Simulation summary

With HSE06, we obtain for a defect pair of calcium incorporated on the aluminum sublattice and yttrium incorporated on the aluminum sublattice in wurtzite AlN (P6_3mc) (charge +1, spin 1, about Cs symmetry, nucleus: N with 3 Al at 1.90 to 1.95 Å and 1 Ca at 2.21 Å, with the most spin, mean of 2 alike) a ¹⁴N A-tensor eigenvalue of smallest magnitude of -5.83 MHz, a ¹⁴N principal hyperfine coupling constant (middle by magnitude) of -5.90 MHz, a largest-magnitude principal value of the ¹⁴N hyperfine tensor of 47.7 MHz and a core contribution to A_iso(¹⁴N) of -17.8 MHz.

Calculations on osmium incorporated on the silicon sublattice in beta-Si3N4 (charge +1, spin 1/2, about Cs symmetry, nucleus: N with 2 Si at 1.75 Å and 1 Os at 1.96 Å, 1.96 Å from the atom with the most spin) with HSE06 yield a ¹⁴N A-tensor eigenvalue of smallest magnitude of -1.83 MHz, a ¹⁴N principal hyperfine coupling constant (middle by magnitude) of -5.25 MHz, a largest-magnitude principal value of the ¹⁴N hyperfine tensor of -6.56 MHz and a core contribution to A_iso(¹⁴N) of -0.38 MHz.

Calculations on N on C's site next to S on C's site in 4H-SiC (P63mc) (4H polytype, charge 0, spin 1/2, on the hexagonal site of C and the quasi-cubic site of C, about Cs symmetry, nucleus: N with 4 Si at 1.82 to 2.03 Å, part of the defect, 5.2 Å from the atom with the most spin) with HSE06 (remark: probably depends on the cell's size) yield a ¹⁴N A-tensor eigenvalue of smallest magnitude of 0.30 MHz, a ¹⁴N principal hyperfine coupling constant (middle by magnitude) of 0.31 MHz, a largest-magnitude principal value of the ¹⁴N hyperfine tensor of 0.86 MHz and a core contribution to A_iso(¹⁴N) of -0.17 MHz.

Calculations on nickel incorporated on the boron sublattice in cubic BN (charge -1, spin 1, about Cs symmetry, nucleus: N with 3 B at 1.49 to 1.51 Å and 1 Ni at 1.81 Å, 1.81 Å from the atom with the most spin) with HSE06 yield a ¹⁴N A-tensor eigenvalue of smallest magnitude of 1.22 MHz, a ¹⁴N principal hyperfine coupling constant (middle by magnitude) of 1.94 MHz, a largest-magnitude principal value of the ¹⁴N hyperfine tensor of 9.98 MHz and a core contribution to A_iso(¹⁴N) of -2.51 MHz.